Calculated properties

## amorphous HfO2 with 6.7×10¹⁴ OH/cm², reaction C3H9OSi* + H2 → C3H10OSi + H* at a full inhibitor layer of (dimethylamino)trimethylsilane (bound by SiMe3(NMe2) + H* → SiC3H9* + C2H7N; 2.5 per nm²), 1.19 nm² cell
optB88-vdW//r²SCAN+rVV10 results
remark: r2SCAN+rVV10 missed its lab check on layers' densities and losses; one patch of a glass that a learned potential made
transition-state energy relative to the adsorbed state: 1.75 eV
apparent barrier (transition state vs. separated reactants): 1.58 eV
ΔE_rxn (separated reactants → adsorbed products): 1.57 eV
reaction energy from the separated reactants to the separated products: 2.15 eV
desorption energy of the gaseous by-product: 0.58 eV

## the gas-phase dissociation CrO3⁻ → CrO2⁻ + O
ωB97M-V//ωB97X-D3(BJ) results
remark: not checked against measurements; unsure, as CCSD(T) disagrees; the double hybrid and the other functionals disagree
reaction energy for dissociation at 0 K: 5.41 eV

## Ag substituting for Al at the Σ5 (310)[001] symmetric tilt grain boundary in NiAl with the CsCl structure, one solute atom per 0.78 nm²
r2SCAN meta-GGA results
remark: not checked against measurements; the host has moments that may be an artifact
Rice-Wang change in work of separation per solute atom, solute left in its as-cleaved position (negative if embrittling): 0.15 eV
ΔW_sep per unit area, no solute redistribution after cleavage: 0.03 J/m2
as-cleaved fracture-surface segregation energy relative to substitutional solute in bulk NiAl (negative = attractive): -0.56 eV

## B4 zinc oxide, H-Sn pair (H_i–Sn_Zn), charge +1, Cs symmetry, local vibrational mode: the 3rd highest of 4, a bend or wag of H across its bond to O
r2SCAN meta-GGA results
H→D isotope shift of the defect's harmonic vibrational frequency: -198.5 cm^-1
ratio of harmonic wavenumbers before and after replacing the H atom in the defect with deuterium: 1.309
¹⁶O → ¹⁸O isotope shift of the harmonic frequency for an O atom 0.97 Å from the defect H atom: -2.5 cm^-1

## an isolated pair of neutral Li and Ir atoms, lowest electronic state found, head-on collision, by centre-of-mass energy
scalar-relativistic PBE0 results
remark: not checked against measurements; lacks spin-orbit coupling, which matters here
distance of closest approach r_0 at E = 1 eV: 1.562 Å
distance of closest approach r_0 at E = 3 eV: 1.424 Å
distance of closest approach r_0 at E = 10 eV: 1.197 Å
distance of closest approach r_0 at E = 30 eV: 0.970 Å
distance of closest approach r_0 at E = 100 eV: 0.736 Å

## amorphous SiO2 with 4.1×10¹⁴ OH/cm², reaction O-H* + HfI4 → O-HfI3* + HI, 1.45 nm² cell, gas at 10 Pa
transition-state theory on HSE06-D3(BJ)//r²SCAN+rVV10 results
remark: r2SCAN+rVV10 missed its lab check on sticking probabilities; one patch of a glass that a learned potential made; the slab has a lower form
log10 of the reverse rate constant in s⁻¹ at 250 °C: 11.2
log10 of the reactive sticking coefficient at 250 °C: 0.0

## extra sodium atom in organosilicate glass (SiCOH) with one methyl group per three Si, charge 0, mean over cells
r²SCAN+rVV10 on r²SCAN geometries results
remark: not checked against measurements; the glass is a bond-switching model; charge or spin leaves the guest in some cells
overall barrier to travel 10 Å from the most stable position: 0.46 eV

## gas-phase dissociative electron attachment e⁻ + Rh(NMe2)2 → Rh(NMe2) + NMe2⁻
ωB97M-V//ωB97X-D3(BJ) results
remark: not checked against measurements
minimum energy thermochemically required for the reaction at 0 K: 2.03 eV

## C substituting for one Nb atom at a depth of 4.1 Å in Si-terminated NbSi2(10-12), C relaxes off the site
RPBE on rescaled rev-vdW-DF2 geometries results
remark: the same calculation in rev-vdW-DF2 missed its lab check on pure metals
substitution energy of C for Nb (C referenced to gas-phase CH4 minus 2 H2, Nb to solid Nb): 7.17 eV

## Co(0001) + adatom, reaction Co(PF3)3* → Co(PF3)3(g) at the added Co atom (originally bonded to 3 Co), 1.31 nm² cell
rev-vdW-DF2//r²SCAN+rVV10 results
remark: not checked against measurements; a state may be metastable
energy required for desorption of the etch product: 3.52 eV

## 4H-silicon carbide, F-F pair (F_i–F_C), 4H polytype, charge +1, spin 1/2, on the quasi-cubic site of C, about C1 symmetry, nucleus: Si with 1 F at 1.80 Å and 3 C at 1.83 to 1.85 Å, 3.63 Å from the atom with the most spin
PBEsol on HSE06 geometries results
remark: probably depends on the cell's size; the isotropic part lacks core polarization
²⁹Si Fermi contact term: -29.2 MHz
axial component b of the ²⁹Si hyperfine tensor (A∥ = a + 2b): -16.6 MHz

## amorphous In-Ga-Zn oxide (In:Ga:Zn = 5:1:6), 6 Ga atoms, defect-free, quenched sample 1
r2SCAN meta-GGA results
remark: not checked against measurements; a learned potential made the glass
initial-state Ga 1s core-level shift (CLS) from the mean binding energy of all Ga sites, averaged over the 5 with 4 O nearest neighbours: -0.01 eV

## bare Cu(111) versus amorphous Ta2O5 with 4.7 OH per nm², initial uptake of tetraisopropoxohafnium with no inhibitor, precursor at 10 Pa
transition-state theory on r²SCAN+rVV10 (no better than guessing on published processes) results
remark: this method missed its lab check on sticking probabilities; first steps on ideal surfaces, not a film's selectivity; one patch of a glass that a learned potential made; the slab has a lower form; this approach missed its lab check on selectivity; uptake on Cu(111) may be too high; uptake on Ta2O5 may be too high
log10 of the ratio of the uptake rate on Cu(111) to that on Ta2O5 at 150 °C: 0.0
log10 of the ratio of the uptake rate on Cu(111) to that on Ta2O5 at 250 °C: 0.0
log10 of the ratio of the uptake rate on Cu(111) to that on Ta2O5 at 350 °C: -0.1

## vapor-phase ligand metathesis of TiCl4 with SiH2Cl2 giving TiHCl3 and SiHCl3
transition-state theory with Eckart tunneling on ωB97M-V//ωB97X-D3(BJ) results
remark: not checked against measurements; part of the path wasn't followed, so the barrier may be higher
log10(k_∞/cm³ molecule⁻¹ s⁻¹) at 100 °C: -30.6
log10(k_∞/cm³ molecule⁻¹ s⁻¹) at 200 °C: -27.3
log10(k_∞/cm³ molecule⁻¹ s⁻¹) at 300 °C: -25.0
log10(k_∞/cm³ molecule⁻¹ s⁻¹) at 400 °C: -23.5

## bare TiN(100) slab, reaction TiCl4 → TiCl3* + Cl* at a full inhibitor layer of butanethiol (bound by BuSH → C4H9S* + ½ H2; 5.6 per nm²), 1.78 nm² cell, gas at 10 Pa
transition-state theory on optB88-vdW//r²SCAN+rVV10 results
remark: not checked against measurements; from a constrained structure, not a true saddle; other bonds change too; the inhibitors move aside, over an unknown barrier; the product can fall back, so it assumes a further step that takes 1 s; the reference layer relaxed to a lower form; the top may be a constrained point on the way into the layer; with estimated vibrations
log10 of the net rate per site in s⁻¹ at 150 °C, ignoring competing reactions: -28.1
log10 of the net rate per site in s⁻¹ at 250 °C, ignoring competing reactions: -23.2
log10 of the net rate per site in s⁻¹ at 350 °C, ignoring competing reactions: -21.4

## amorphous SiBCN containing 8 atomic percent hydrogen (modeled as Si28B24N54C8H10), one CH4 molecule, at one cell's lowest site, centred 2.84 Å from the nearest atom of the undisturbed glass, closest contact H to H 2.43 Å
r²SCAN+rVV10 results
remark: not checked against measurements; the glass is a bond-switching model; for the intact gas, which may also react with the glass
binding energy of the dissolved species in the host (free gas as zero, negative if bound): -0.40 eV
ZPE correction to the solution energy: 0.03 eV

## (8 -9 1 12)/(3 2 -5 -18) asymmetric grain boundary (64°) in hcp Ru
LAK + Landauer transport results
remark: the same calculation in r2SCAN missed its lab check; a form of nearly equal energy has another resistance
RA product: 0.699 fΩ m²
1 − T̄ for electrons incident from the (8 -9 1 12) grain (T̄ = mean transmission probability): 53.8 %
1 − T̄ for electrons incident from the (3 2 -5 -18) grain (T̄ = mean transmission probability): 55.7 %
Landauer G/A: 0.7837 ×10¹⁵ S/m²

## bare W(110), reaction TaCl5 → TaCl4* + Cl* at a full inhibitor layer of (dimethylamino)trimethylsilane (bound by SiMe3(NMe2) → SiC5H14N* + ½ H2; 2.0 per nm²), less one molecule per cell,, 1.48 nm² cell, gas at 10 Pa
transition-state theory on rev-vdW-DF2//r²SCAN+rVV10 results
remark: not checked against measurements; the product can fall back, so it assumes a further step that takes 1 s; with estimated vibrations
log10 of the net rate per site in s⁻¹ at 250 °C, ignoring competing reactions: 2.5
log10 of the net rate per site in s⁻¹ at 400 °C, ignoring competing reactions: 1.9
log10 of the net rate per site in s⁻¹ at 550 °C, ignoring competing reactions: 1.6

## monoclinic (P21/c) Hf0.5Zr0.5O2 with Lu on 18.8% of the cation sites and compensating vacancies on 4.69% of the O sites, stress-free, one quasi-random Hf13Zr13Lu6O61 cell
DFT-LDA results
average clamped static dielectric constant: 17.8
ε_min^S (static, smallest principal value): 15.8
intermediate principal static dielectric constant (strain-clamped): 18.0
largest eigenvalue of the static dielectric tensor at fixed strain: 19.7

## an isolated pair of neutral H and Pt atoms, lowest electronic state found, relative to the separate atoms
scalar-relativistic Hartree-Fock results
remark: not checked against measurements
interatomic potential energy U(r) at r = 0.07 Å: 8432.2 eV
interatomic potential energy U(r) at r = 0.1 Å: 4796.6 eV
interatomic potential energy U(r) at r = 0.125 Å: 3276.6 eV
interatomic potential energy U(r) at r = 0.15 Å: 2338.5 eV
interatomic potential energy U(r) at r = 0.2 Å: 1295.8 eV
interatomic potential energy U(r) at r = 0.25 Å: 789.7 eV

## molybdenite (molybdenum disulfide) [P6_3/mmc, no. 194], H-O pair (H_i–O_S), 2H polytype, at the measured lattice, charge +1, atom: O with 1 H at 0.98 Å, 3 Mo at 2.17 Å and 1 S at 2.76 Å, part of the defect
HSE06 ΔSCF on r²SCAN geometries results
remark: such values missed their lab check
O 1s core-level binding energy shift relative to substitutional O on the S site in charge state 0: 2.93 eV

## low-density a-InGaZnO4 (ρ = 5.24 g/cm³), O atom (bonded to 2 Ga and 1 Zn; 2.67 Å from the defect) at an O vacancy holding one H (charge +1; as H on metal; the missing O was bonded to 2 Ga and 1 Zn; nearest metals Ga at 1.8 Å, Ga at 1.9 Å, Zn at 2.6 Å, Zn at 3.0 Å and Zn at 3.2 Å)
r2SCAN meta-GGA results
remark: such values missed their lab check; a learned potential made the glass; the sign means little, as η is near 1
¹⁷O quadrupolar coupling constant C_Q: 5.08 MHz
asymmetry parameter η of the electric field gradient tensor: 0.91

## Si(001)-(2×1):H surface, apart from the reacting sites, reaction Si2H6(g) → SiH3* + SiH3* (dissociative adsorption) at the two atoms of one dimer (bare Si and bare Si), 2.36 nm² cell
RPBE//r²SCAN+rVV10 results
remark: r2SCAN+rVV10 missed its lab check on barriers
forward reaction barrier from the adsorbed state: 0.53 eV
apparent activation energy (TS relative to the separated reactants): 0.67 eV
reverse barrier: 2.57 eV
E_a,overall (largest energy increase from any state to a later one): 0.67 eV

## VN [P-6m2], interstitial Ru
r2SCAN meta-GGA results
remark: not checked against measurements; it pushes an atom of V off its site
impurity formation energy of Ru with μ_Ru = E_bulk(Ru): 12.20 eV

## the gas-phase addition WO2Cl2 + HCHO → W(HCOO)(OH)Cl2
transition-state theory with Eckart tunneling on ωB97M-V//ωB97X-D3(BJ) results
remark: not checked against measurements; needs a change of spin, so may be far slower; may be far slower at low pressure; a path in another spin may be far faster; strong spin-orbit coupling is left out
log10 k (k in cm³ molecule⁻¹ s⁻¹, 100 °C, singlet path, high-pressure limit): -44.0
log10 k (k in cm³ molecule⁻¹ s⁻¹, 200 °C, singlet path, high-pressure limit): -38.4
log10 k (k in cm³ molecule⁻¹ s⁻¹, 300 °C, singlet path, high-pressure limit): -34.5
log10 k (k in cm³ molecule⁻¹ s⁻¹, 400 °C, singlet path, high-pressure limit): -31.7

## pair of neutral V and Tc atoms in vacuum, lowest electronic state found, spin-unrestricted
scalar-relativistic r²SCAN results
⟨S**2⟩ at r = 1.2 Å: 0.12
⟨S**2⟩ at r = 1.3 Å: 0.22
⟨S**2⟩ at r = 1.4 Å: 0.22
⟨S**2⟩ at r = 1.5 Å: 0.16
⟨S**2⟩ at r = 1.6 Å: 0.13

## cubic yttrium oxide, O vacancy defect (Vac_O), net spin 0 μB at charge 0 and 1 μB at charge -1
r2SCAN meta-GGA results
remark: the host also self-traps holes; such energies were too low in their lab check
vertical optical emission energy, defect to valence band, charge -1 before capture: 3.81 eV

## H interstitial in an amorphous Ga-Zn mixed oxide (Ga:Zn = 1:1 by moles of metal), 162-atom sample no. 4
DD-PBE0 results
remark: a learned potential made the glass; the activation energy is too high, to judge by measurements
migration energy for long-range transport measured from the global-minimum site, charge state +1: 1.36 eV

## the reaction Rh(CH2CHCHCH2)Cp(g) + 47/2 O3(g) → Rh(s) + 9 CO2(g) + 47/2 O2(g) + 11/2 H2O(g)
optB88-vdW//rev-vdW-DF2 results
remark: this method missed its lab check, putting depositions too far uphill
electronic contribution to the reaction energy: -82.15 eV
reaction free energy ΔG(T = 200 °C, p_i = 1 bar for each gas): -90.98 eV
reaction free energy ΔG(T = 300 °C, p_i = 1 bar for each gas): -92.92 eV
reaction free energy ΔG(T = 400 °C, p_i = 1 bar for each gas): -94.81 eV

## 1L H-MoSTe (Te-Mo-S, Te side down) on 1L WSe2 in the AbA CaC configuration, sites lettered from the bottom, anions in capitals, strained to a common lattice
RPA@PBEsol on r²SCAN+rVV10 geometries results
remark: not checked against measurements; sensitive to the layer spacing, which this method didn't relax
stacking energy relative to AbA BcB: -5.93 meV per unit cell

## the gas-phase reaction Si(NMe2)3(OCH2CF3) → Si(NMe2)3 + OCH2CF3
a collision-limit estimate on ωB97M-V//PBE0-D3(BJ) results
remark: not checked against measurements
log10 k_∞ (s⁻¹), upper bound, 200 °C: -36.7
log10 k_∞ (s⁻¹), upper bound, 300 °C: -26.6
log10 k_∞ (s⁻¹), upper bound, 400 °C: -19.5

## BN [F-43m], Ni on B's site, neutral, 3 unpaired electrons
PBEsol (partly with r²SCAN force constants) + T-matrix and Boltzmann transport results
remark: the same calculation in r2SCAN missed its lab check; leaves out scattering by the defect's spin or reorientation; from a small supercell, whose images affect the defect strongly
defect concentration for a 10% reduction in lattice thermal conductivity at room temperature: 3.4e+18 cm^-3
defect concentration for a 50% reduction in lattice thermal conductivity at room temperature: 6.8e+19 cm^-3